According to DFT-r2SCAN, Ru3Ge [P4/mmm] has a cell volume per atom of 13.7 A^3/atom.
At the r²SCAN+rVV10 level, NdBiO2Cl2 [P4/nmm] shows a shear modulus μ of 36 GPa and a Young's modulus of 93 GPa.
At the DFT-HSE06 level, Ba2La2Se5 [Cmce] shows a calculated bandgap of 2.16 eV.
According to r²SCAN's harmonic phonons, CaSeO3 [P21/c] has a band gap shift due to zero-point motion in a fixed cell, with phonons from r2SCAN of -680 meV and a phonon-induced bandgap shift ΔE_g at room temperature (r2SCAN phonons, no thermal expansion) of -912 meV.
According to py-sc-fermi, on r²SCAN's energies with HSE06's band edges, Sr5W3O14 [Cc] has a log10 of the free electron concentration in cm⁻³ at room temperature of 9.1 and an E_C − E_F at room temperature of 0.65 eV.
According to DFT (LDA), ScGe3 [Cmcm] has a B_0 of 95 GPa.
At the r²SCAN+rVV10 level, CdSbP [C2] shows a calculated density of 5.59 g cm⁻³, a formation energy with respect to competing phases of 64 meV per atom and a cohesive energy (E_coh) of 2.61 eV/atom.
At the G0W0 with spin-orbit coupling level, Sr23CaHf4O32 [Cmmm] shows a calculated bandgap of 5.80 eV.
At the RPBE level, MnCo(101) [P4/mmm] (slab: large) shows a nitrogen adsorption energy calculated with the RPBE functional of -1.03 eV, an oxygen adsorption energy calculated with the RPBE functional of -0.92 eV and a ΔE_N* − ΔE_O* (RPBE) of -0.112 eV.
According to DFT-r2SCAN, the (010) surface of Ho2CuS [Cmcm] has a WF of 2.80 eV.
At the DFT-r2SCAN level, Sc4Pd3In [R-3m] shows a net spin moment of 0.00 Bohr magnetons per atom.
According to DFT-r2SCAN, Y3Sc2Ge3 [P63/mcm] has a calculated density of 5.19 g cm⁻³, a formation energy with respect to competing phases of 2 meV per atom, a cohesive energy (E_coh) of 4.93 eV/atom and a DOS(E_F) of 0.48 per eV per atom.
At the DFT-HSE06 level, Ag2HgSnSe3S [Cm] shows a valence-band N_v*K* at the HSE06 level of 0.8, a smallest principal hole effective mass (HSE06) of 0.52 mₑ, a largest principal hole effective mass (HSE06) of 1.02 mₑ, a minimum vertical separation between the two highest valence bands near the VBM (HSE06) of 0.05 eV, an assured HSE06 complexity factor for holes of 0.8 and an assured m*_DOS,h (HSE06) of 0.64 mₑ.
According to r²SCANh, K2CdO2 [Pbcn] has a calculated E_g (direct) of 2.62 eV, a calculated density of 3.90 g cm⁻³ and a formation energy with respect to competing phases of -20 meV per atom.
According to DFT-r2SCAN, a neutral U vacancy in U2Pt2Cd [P4/mbm] (U-rich) has a formation energy of 2.78 eV.
At the DFT-PBEsol level, SrPd2Pt3(10-11) [P6/mmm] shows a γ_surf of 1.74 J m-2.
At the band alignment (HSE06, as a correction to r²SCAN) level, SrTa2O6(201) [Pnma] shows a HSE06 CBO vs. InP of 1.84 eV, a valence-band discontinuity ΔE_v seen by holes from InP (HSE06 hybrid functional) of 1.63 eV and a HSE06 barrier min(Φ_e, Φ_h) for injection from InP at the most stable surface of 1.63 eV.
According to r²SCAN+rVV10, Na3BiO4 [P2/c] has a calculated density of 5.56 g cm⁻³, a formation energy with respect to competing phases of -76 meV per atom and a cohesive energy (E_coh) of 3.74 eV/atom.
According to r²SCAN+rVV10, CuCdGaS3 [Cm] has a shear modulus μ of 27 GPa and a Young's modulus of 72 GPa.
According to DFT-HSE06, Ge2Sb2Se5 [P-3m1] has a calculated bandgap of 0.46 eV.
According to r²SCAN+rVV10, RuVTe3 [P21/m] has a shear modulus μ of 20 GPa and a Young's modulus of 51 GPa.
At the the study of adsorption in HSE06 (starting from r²SCAN's structures) level, Si2BP(101) [I-42d] shows an E_ads(O) from HSE06 of -2.05 eV.
According to DFT-r2SCAN, Y2Ni9Ga [Cmmm] has a calculated density of 7.95 g cm⁻³, a formation energy with respect to competing phases of 4 meV per atom, a cohesive energy (E_coh) of 4.79 eV/atom and a DOS(E_F) of 0.72 per eV per atom.
At the r²SCAN+rVV10 level, Ta6W(32-51) [R-3] shows a γ_surf of 3.23 J m-2.